Computed values

With r2SCAN+rVV10, we obtain for the Pt(111)/w-Al₀.₆₇Sc₀.₃₃N(0001)/Pt(111) capacitor in short circuit (8 cation planes thick, ordered alloy with zigzag chains of the rarer cation, fcc Pt strained to fit the film, abrupt single-domain model, with Hf in place of all the outermost cations at its top interface, polarized away from the top interface, at the interface that the polarization points away from) (remark: not checked against measurements; the film reconstructed here) a number of contacts per unit area between film Hf and electrode Pt atoms of 10.9 per nm², a minimum d(Hf–Pt) across the interface (film Hf, electrode Pt) of 2.79 Å and a mean contact distance between the film's hafnium and the electrode's platinum atoms of 2.83 Å.

With r2SCAN+rVV10, we obtain for a shorted capacitor of polar (Pca21) Hf0.5Zr0.5O2 (111) between Pt(111) electrodes (6 cation planes thick, ordered alloy, fcc Pt strained to fit the film, abrupt single-domain model, polarization counted from cubic fluorite, with 1/2 H added for each outermost cation at its top interface, polarized toward the top interface, at the interface that the polarization points toward) (remark: not checked against measurements; an electrode reconstructed) a number of contacts per unit area between film Hf and electrode Pt atoms of 15.5 per nm², a minimum d(Hf–Pt) across the interface (film Hf, electrode Pt) of 2.93 Å, a mean contact distance between the film's hafnium and the electrode's platinum atoms of 3.33 Å, a number of contacts per unit area between film Zr and electrode Pt atoms of 11.0 per nm², a minimum d(Zr–Pt) across the interface (film Zr, electrode Pt) of 3.06 Å and a mean contact distance between the film's zirconium and the electrode's platinum atoms of 3.25 Å.